Task: estimate the r2SCAN molecular dynamics result for one impact of a neutral 5 eV O atom on fluorinated monoclinic HfO2(-111) with 18.3 × 10¹⁴ F atoms/cm² (incident along the normal, on a line that passes 1.14 Å from F 1.0 Å above the top and 1.30 Å from Hf 0.5 Å below the top, slab at 0 K) (remark: not checked against measurements; one trajectory, not a mean).
Answer: relaxed oxygen depth below the host's highest atom, negative above it, for the atom that stays -0.9 angstrom, N_broken, slab bonds still broken between remaining atoms after relaxing 2 and new-bond count of the slab between retained atoms, after relaxing 0.00